Computed values

At the LDA level, tetragonal MgPbO2 [P4mm] shows a hole eff. mass (directional harmonic avg.) of 1.312 m₀.